Relaxed structures from a DFT study of interstitial Cu at the P core of the Lomer edge dislocation in GaP (F-43m)

They can include metastable forms and reference structures, such as a clean host or a free molecule. Learned potentials proposed many of the starting structures, and made any amorphous part.

The defect in the dipole's cell (CuGa280P280, charge +1), relaxed in r2SCAN:
561
Lattice="19.1433 -19.3605 -1.9294 19.1434 19.3605 1.9258 0 0 15.4207" pbc="T T T"
Ga 19.178 -17.294 -0.001
P 17.372 -15.863 -0.002
P 21.189 -15.918 -0.002
Ga 19.653 -11.772 -0.002
Ga 23.485 -11.811 -0.002
Ga 15.907 -11.668 -0.003
Ga 12.146 -11.503 -0.003
P 25.487 -10.464 -0.002
P 21.59 -10.39 -0.003
P 10.207 -10.253 -0.002
P 14.077 -10.259 -0.003
P 17.819 -10.336 -0.002
Ga 8.296 -6.413 -0.002
Ga 12.118 -6.413 -0.002
Ga 15.868 -6.31 -0.002
Ga 31.339 -6.269 -0.014
Ga 19.584 -6.224 -0.003
Ga 23.43 -6.218 -0.004
Ga 27.298 -6.205 0.008
P 10.207 -5.158 -0.002
P 6.46 -5.023 -0.001
P 13.953 -5.023 -0.002
P 17.653 -4.84 -0.002
P 21.46 -4.828 -0.003
P 25.338 -4.775 -0.004
P 33.395 -4.737 -0.001
P 29.264 -4.641 -0.032
Ga 8.999 -1.189 -0.002
Ga 11.419 -1.189 -0.001
Ga 5.331 -0.791 -0.001
Ga 15.088 -0.792 -0.002
Ga 1.482 -0.712 -0.002
Ga 18.941 -0.715 -0.003
Ga 22.821 -0.669 -0.005
Ga 35.899 -0.643 -0.021
Ga 26.762 -0.549 -0.026
Ga 31.962 -0.529 -0.023
Cu 31.312 -3.879 0.718
P 18.805 -18.638 1.93
Ga 21.396 -14.553 1.926
Ga 17.585 -14.503 1.926
P 23.405 -13.204 1.926
P 19.544 -13.139 1.926
P 15.837 -12.993 1.925
Ga 10.207 -8.962 1.925
Ga 14.066 -8.966 1.925
Ga 17.819 -8.997 1.925
Ga 21.589 -9.003 1.926
Ga 25.464 -9.044 1.931
P 8.273 -7.703 1.926
P 12.14 -7.702 1.925
P 15.945 -7.624 1.925
P 19.685 -7.591 1.925
P 23.523 -7.617 1.926
P 27.407 -7.587 1.947
Ga 10.209 -3.88 1.926
Ga 6.583 -3.716 1.927
Ga 13.836 -3.716 1.926
Ga 17.458 -3.484 1.925
Ga 21.269 -3.456 1.926
Ga 25.177 -3.384 1.929
P 8.454 -2.426 1.926
P 11.964 -2.426 1.927
P 4.927 -2.126 1.927
P 15.493 -2.127 1.926
P 19.277 -2.064 1.926
P 23.125 -2.031 1.925
P 35.629 -1.994 1.924
P 27.077 -1.896 1.925
P 31.593 -1.88 1.905
Ga 7.86 1.83 1.927
Ga 12.557 1.829 1.927
Ga 3.89 2.013 1.928
Ga 16.53 2.01 1.926
Ga 20.388 2.058 1.926
Ga 24.172 2.125 1.926
Ga 34.536 2.132 1.923
Ga 27.703 2.577 1.923
Ga 31.004 2.58 1.92
P 10.208 2.982 1.927
P 5.991 3.329 1.927
P 14.426 3.328 1.927
P 18.374 3.439 1.926
P 22.191 3.493 1.926
P 25.759 3.771 1.924
P 32.946 3.775 1.923
P 29.352 4.122 1.924
Ga 8.261 7.404 1.927
Ga 12.147 7.403 1.927
Ga 16.073 7.547 1.927
Ga 19.907 7.586 1.926
Ga 23.652 7.691 1.925
Ga 27.413 7.856 1.924
P 10.205 8.871 1.927
P 14.068 8.895 1.927
P 17.967 8.97 1.928
P 21.739 9.024 1.925
P 25.481 9.1 1.924
Ga 23.69 13.05 1.925
Ga 16.154 13.109 1.945
Ga 19.974 13.135 1.926
P 18.095 14.536 1.928
P 21.904 14.521 1.926
Ga 29.114 -3.259 1.959
Ga 33.606 -3.315 1.976
Ga 31.326 -6.115 3.847
P 28.233 1.293 3.849
P 30.475 1.289 3.844
Ga 19.178 -17.294 3.858
P 17.37 -15.865 3.853
P 21.189 -15.918 3.855
Ga 19.653 -11.772 3.853
Ga 23.485 -11.811 3.855
Ga 15.906 -11.668 3.853
Ga 12.146 -11.503 3.852
P 25.486 -10.466 3.859
P 21.59 -10.39 3.854
P 10.207 -10.253 3.853
P 14.077 -10.259 3.852
P 17.819 -10.336 3.853
Ga 8.297 -6.413 3.854
Ga 12.118 -6.413 3.853
Ga 15.868 -6.31 3.853
Ga 19.584 -6.223 3.853
Ga 23.434 -6.215 3.855
Ga 27.349 -6.142 3.871
P 10.207 -5.158 3.854
P 6.461 -5.023 3.854
P 13.954 -5.023 3.853
P 17.653 -4.84 3.853
P 21.461 -4.829 3.854
P 25.339 -4.774 3.857
P 33.361 -4.76 3.855
P 29.321 -4.665 3.869
Ga 8.998 -1.189 3.854
Ga 11.418 -1.189 3.854
Ga 5.331 -0.791 3.856
Ga 15.088 -0.791 3.854
Ga 1.482 -0.711 3.859
Ga 18.94 -0.715 3.854
Ga 22.82 -0.669 3.857
Ga 26.759 -0.553 3.875
Ga 31.942 -0.565 3.895
Ga 35.899 -0.647 3.869
P 7.428 0.516 3.855
P 12.989 0.515 3.854
P 3.526 0.667 3.856
P 16.893 0.666 3.854
P 20.766 0.713 3.854
P 24.644 0.79 3.856
P 34.059 0.79 3.851
Ga 10.206 4.445 3.856
Ga 6.149 4.71 3.856
Ga 14.266 4.709 3.855
Ga 18.165 4.804 3.855
Ga 21.976 4.853 3.854
Ga 25.66 5.094 3.852
Ga 33.043 5.098 3.851
Ga 29.351 5.371 3.851
P 8.246 5.965 3.856
P 12.168 5.965 3.856
P 16.154 6.155 3.856
P 20.016 6.22 3.854
P 23.722 6.366 3.852
P 27.418 6.573 3.851
P 31.284 6.574 3.85
Ga 10.194 10.295 3.861
Ga 14.087 10.306 3.862
Ga 17.973 10.352 3.859
Ga 21.74 10.362 3.853
Ga 25.492 10.394 3.852
P 16.03 11.735 3.873
P 23.613 11.736 3.853
P 12.14 11.762 3.878
P 19.871 11.769 3.855
Ga 18.31 15.906 3.859
Ga 22.108 15.877 3.854
P 20.293 17.3 3.854
P 18.793 -18.645 5.781
Ga 21.396 -14.552 5.782
Ga 17.584 -14.504 5.78
P 23.405 -13.204 5.783
P 19.543 -13.139 5.781
P 15.836 -12.993 5.78
Ga 10.207 -8.962 5.78
Ga 14.066 -8.965 5.78
Ga 17.82 -8.997 5.78
Ga 21.591 -9.001 5.781
Ga 25.473 -9.033 5.785
Ga 29.348 -9.034 5.781
P 8.273 -7.703 5.781
P 12.141 -7.702 5.781
P 15.945 -7.624 5.781
P 19.686 -7.591 5.781
P 23.525 -7.616 5.782
P 27.409 -7.572 5.791
Ga 10.208 -3.879 5.782
Ga 6.58 -3.716 5.782
Ga 13.836 -3.716 5.781
Ga 17.461 -3.484 5.781
Ga 21.277 -3.454 5.782
Ga 25.209 -3.372 5.784
Ga 33.493 -3.367 5.791
Ga 29.332 -3.213 5.79
P 8.452 -2.426 5.782
P 11.963 -2.427 5.782
P 4.921 -2.127 5.783
P 15.495 -2.128 5.781
P 19.281 -2.065 5.781
P 23.137 -2.033 5.782
P 35.567 -2.028 5.781
P 27.14 -1.925 5.783
P 31.55 -1.937 5.789
Ga 7.86 1.83 5.783
Ga 12.557 1.829 5.782
Ga 3.889 2.013 5.784
Ga 16.529 2.011 5.782
Ga 20.387 2.059 5.782
Ga 24.169 2.125 5.785
Ga 34.533 2.127 5.782
Ga 27.702 2.577 5.778
Ga 31.004 2.575 5.776
P 10.208 2.982 5.784
P 5.991 3.329 5.784
P 14.426 3.329 5.783
P 18.373 3.439 5.782
P 22.19 3.494 5.782
P 25.758 3.77 5.778
P 32.945 3.773 5.777
P 29.353 4.12 5.776
Ga 8.262 7.405 5.786
Ga 12.147 7.404 5.786
Ga 16.072 7.547 5.785
Ga 19.907 7.586 5.783
Ga 23.652 7.691 5.78
Ga 27.413 7.856 5.779
P 10.205 8.871 5.791
P 14.069 8.893 5.791
P 17.968 8.968 5.786
P 21.739 9.024 5.781
P 25.481 9.101 5.78
Ga 19.975 13.137 5.784
Ga 23.691 13.05 5.781
Ga 16.123 13.152 5.793
P 18.098 14.535 5.784
P 21.905 14.521 5.781
Ga 19.174 -17.297 7.707
P 17.368 -15.866 7.707
P 21.186 -15.92 7.708
Ga 19.654 -11.771 7.707
Ga 23.489 -11.808 7.709
Ga 15.907 -11.667 7.707
Ga 12.145 -11.503 7.706
P 25.489 -10.46 7.711
P 21.591 -10.389 7.708
P 10.207 -10.253 7.708
P 14.076 -10.259 7.707
P 17.819 -10.336 7.708
Ga 8.296 -6.413 7.709
Ga 12.118 -6.413 7.708
Ga 15.869 -6.31 7.708
Ga 19.587 -6.222 7.708
Ga 23.442 -6.21 7.709
Ga 27.371 -6.125 7.712
Ga 31.324 -6.119 7.705
P 10.207 -5.158 7.709
P 6.461 -5.023 7.709
P 13.954 -5.023 7.709
P 17.655 -4.84 7.708
P 21.464 -4.828 7.708
P 25.349 -4.772 7.709
P 33.352 -4.77 7.711
P 29.346 -4.654 7.708
Ga 8.998 -1.189 7.709
Ga 11.418 -1.189 7.71
Ga 5.328 -0.791 7.711
Ga 15.088 -0.792 7.709
Ga 1.475 -0.712 7.711
Ga 18.942 -0.715 7.709
Ga 22.824 -0.668 7.709
Ga 35.879 -0.663 7.708
Ga 26.774 -0.567 7.71
Ga 31.925 -0.566 7.71
P 7.427 0.515 7.71
P 12.989 0.515 7.71
P 3.522 0.666 7.711
P 16.894 0.665 7.709
P 20.767 0.712 7.709
P 24.651 0.786 7.708
P 34.05 0.788 7.705
P 28.231 1.295 7.705
P 30.471 1.296 7.704
Ga 10.207 4.446 7.712
Ga 6.149 4.711 7.712
Ga 14.265 4.71 7.711
Ga 18.164 4.805 7.711
Ga 21.975 4.855 7.709
Ga 25.66 5.095 7.706
Ga 33.042 5.097 7.705
Ga 29.352 5.37 7.703
P 8.246 5.966 7.713
P 12.168 5.966 7.713
P 16.153 6.156 7.713
P 20.015 6.22 7.71
P 23.722 6.366 7.707
P 27.419 6.572 7.705
P 31.284 6.574 7.705
Ga 14.077 10.337 7.71
Ga 17.967 10.36 7.712
Ga 21.739 10.363 7.709
Ga 25.492 10.394 7.707
P 16.032 11.747 7.715
P 23.613 11.736 7.708
P 12.14 11.806 7.704
P 19.872 11.769 7.71
Ga 18.283 15.911 7.713
Ga 22.099 15.877 7.71
P 20.28 17.297 7.71
P 18.796 -18.643 9.634
Ga 21.397 -14.552 9.634
Ga 17.586 -14.501 9.632
P 23.405 -13.204 9.635
P 19.545 -13.138 9.634
P 15.837 -12.992 9.634
Ga 10.207 -8.962 9.636
Ga 14.067 -8.966 9.635
Ga 17.82 -8.997 9.635
Ga 21.593 -9 9.635
Ga 25.478 -9.027 9.636
Ga 29.349 -9.032 9.635
P 8.273 -7.703 9.636
P 12.141 -7.703 9.636
P 15.946 -7.625 9.636
P 19.687 -7.591 9.635
P 23.526 -7.615 9.635
P 27.414 -7.564 9.638
Ga 10.208 -3.88 9.636
Ga 6.579 -3.716 9.637
Ga 13.836 -3.716 9.636
Ga 17.461 -3.484 9.636
Ga 21.279 -3.453 9.635
Ga 25.215 -3.37 9.633
Ga 33.486 -3.362 9.631
Ga 29.345 -3.211 9.629
P 8.452 -2.426 9.636
P 11.963 -2.427 9.637
P 4.92 -2.128 9.638
P 15.495 -2.128 9.636
P 19.282 -2.065 9.636
P 23.139 -2.033 9.635
P 35.564 -2.028 9.633
P 27.145 -1.924 9.633
P 31.552 -1.924 9.633
Ga 7.859 1.83 9.638
Ga 12.557 1.829 9.637
Ga 3.887 2.012 9.638
Ga 16.529 2.011 9.637
Ga 20.387 2.058 9.636
Ga 24.17 2.124 9.633
Ga 34.53 2.126 9.631
Ga 27.701 2.579 9.632
Ga 31.002 2.58 9.63
P 10.207 2.982 9.638
P 5.99 3.328 9.638
P 14.426 3.328 9.638
P 18.374 3.439 9.637
P 22.19 3.493 9.636
P 25.757 3.772 9.633
P 32.945 3.774 9.632
P 29.351 4.123 9.631
Ga 8.267 7.414 9.638
Ga 12.147 7.414 9.638
Ga 16.068 7.555 9.637
Ga 19.905 7.588 9.637
Ga 23.652 7.691 9.635
Ga 27.413 7.856 9.632
P 10.208 8.884 9.638
P 14.066 8.907 9.638
P 17.966 8.972 9.639
P 21.739 9.024 9.636
P 25.481 9.1 9.634
Ga 19.972 13.139 9.637
Ga 23.69 13.051 9.636
Ga 16.116 13.153 9.642
P 18.094 14.534 9.638
P 21.904 14.521 9.636
Ga 31.324 -6.103 11.546
Ga 26.767 -0.559 11.549
Ga 19.179 -17.293 11.558
P 17.374 -15.86 11.559
P 21.19 -15.918 11.562
Ga 19.653 -11.772 11.562
Ga 23.487 -11.81 11.562
Ga 15.907 -11.668 11.562
Ga 12.145 -11.504 11.562
P 25.488 -10.463 11.56
P 21.59 -10.39 11.562
P 10.207 -10.253 11.563
P 14.077 -10.259 11.563
P 17.819 -10.336 11.563
Ga 8.296 -6.413 11.564
Ga 12.118 -6.413 11.563
Ga 15.869 -6.31 11.563
Ga 19.587 -6.223 11.563
Ga 23.441 -6.212 11.562
Ga 27.369 -6.122 11.56
P 10.207 -5.158 11.564
P 6.461 -5.023 11.564
P 13.954 -5.023 11.564
P 17.655 -4.84 11.563
P 21.464 -4.829 11.563
P 25.347 -4.772 11.561
P 33.354 -4.764 11.56
P 29.344 -4.647 11.558
Ga 8.997 -1.189 11.564
Ga 11.418 -1.189 11.565
Ga 5.328 -0.791 11.565
Ga 15.088 -0.792 11.564
Ga 1.475 -0.713 11.564
Ga 18.942 -0.715 11.563
Ga 22.824 -0.669 11.561
Ga 35.883 -0.657 11.553
Ga 31.927 -0.561 11.552
P 7.427 0.515 11.565
P 12.989 0.515 11.565
P 3.522 0.666 11.566
P 16.894 0.665 11.564
P 20.767 0.712 11.563
P 24.648 0.789 11.56
P 34.052 0.791 11.558
P 28.231 1.297 11.559
P 30.471 1.299 11.559
Ga 10.207 4.447 11.565
Ga 6.15 4.712 11.565
Ga 14.265 4.711 11.565
Ga 18.163 4.806 11.564
Ga 21.975 4.855 11.563
Ga 25.659 5.095 11.561
Ga 33.043 5.099 11.558
Ga 29.351 5.373 11.558
P 8.248 5.968 11.564
P 12.168 5.968 11.564
P 16.152 6.158 11.564
P 20.015 6.221 11.564
P 23.722 6.366 11.562
P 27.417 6.574 11.56
P 31.283 6.576 11.56
Ga 14.077 10.338 11.565
Ga 17.965 10.361 11.566
Ga 21.738 10.363 11.563
Ga 25.492 10.393 11.562
P 16.031 11.748 11.568
P 23.613 11.736 11.563
P 12.14 11.803 11.562
P 19.871 11.77 11.564
Ga 18.28 15.911 11.563
Ga 22.098 15.878 11.564
P 20.278 17.297 11.564
P 18.806 -18.637 13.488
Ga 21.396 -14.552 13.49
Ga 17.585 -14.503 13.489
P 23.405 -13.204 13.49
P 19.544 -13.139 13.49
P 15.837 -12.992 13.49
Ga 10.207 -8.962 13.491
Ga 14.066 -8.966 13.49
Ga 17.819 -8.997 13.49
Ga 21.589 -9.003 13.49
Ga 25.467 -9.041 13.487
P 8.273 -7.703 13.492
P 12.14 -7.703 13.491
P 15.945 -7.625 13.491
P 19.686 -7.591 13.49
P 23.523 -7.617 13.489
P 27.407 -7.579 13.479
Ga 10.208 -3.88 13.492
Ga 6.58 -3.716 13.492
Ga 13.836 -3.716 13.491
Ga 17.461 -3.484 13.491
Ga 21.277 -3.454 13.489
Ga 25.208 -3.374 13.484
Ga 33.503 -3.344 13.466
Ga 29.313 -3.182 13.459
P 8.452 -2.426 13.492
P 11.963 -2.427 13.492
P 4.921 -2.128 13.493
P 15.495 -2.128 13.491
P 19.281 -2.065 13.491
P 23.137 -2.034 13.49
P 35.576 -2.018 13.483
P 27.128 -1.913 13.478
P 31.555 -1.914 13.491
Ga 7.861 1.83 13.492
Ga 12.557 1.83 13.492
Ga 3.89 2.013 13.492
Ga 16.529 2.011 13.491
Ga 20.387 2.059 13.49
Ga 24.17 2.126 13.486
Ga 34.539 2.137 13.477
Ga 27.702 2.58 13.486
Ga 31.003 2.586 13.482
P 10.208 2.983 13.492
P 5.991 3.329 13.492
P 14.426 3.329 13.492
P 18.373 3.439 13.491
P 22.189 3.494 13.49
P 25.758 3.772 13.489
P 32.947 3.777 13.485
P 29.35 4.126 13.486
Ga 8.264 7.408 13.492
Ga 12.147 7.408 13.492
Ga 16.07 7.55 13.491
Ga 19.906 7.588 13.492
Ga 23.652 7.691 13.49
Ga 27.413 7.856 13.489
P 10.206 8.877 13.488
P 14.068 8.899 13.488
P 17.967 8.971 13.493
P 21.739 9.024 13.491
P 25.481 9.1 13.49
Ga 19.972 13.138 13.491
Ga 23.69 13.05 13.49
Ga 16.117 13.156 13.491
P 18.095 14.534 13.491
P 21.904 14.521 13.491
P 7.429 0.516 15.42
P 12.989 0.515 15.419
P 3.527 0.667 15.42
P 16.894 0.666 15.419
P 20.766 0.712 15.418
P 24.645 0.79 15.415
P 34.072 0.807 15.407
P 28.235 1.297 15.414
P 30.476 1.306 15.411
Ga 10.207 4.445 15.42
Ga 6.149 4.711 15.42
Ga 14.266 4.709 15.42
Ga 18.164 4.805 15.419
Ga 21.976 4.854 15.418
Ga 25.66 5.094 15.417
Ga 33.044 5.098 15.415
Ga 29.352 5.37 15.416
P 8.246 5.965 15.419
P 12.168 5.965 15.419
P 16.154 6.156 15.419
P 20.016 6.22 15.419
P 23.722 6.366 15.418
P 27.418 6.573 15.417
P 31.284 6.574 15.416
Ga 10.193 10.305 15.419
Ga 14.089 10.317 15.418
Ga 17.969 10.358 15.421
Ga 21.739 10.362 15.418
Ga 25.492 10.393 15.418
P 16.029 11.746 15.419
P 23.612 11.736 15.418
P 12.14 11.779 15.38
P 19.871 11.77 15.419
Ga 18.283 15.91 15.415
Ga 22.099 15.877 15.418
P 20.28 17.297 15.419
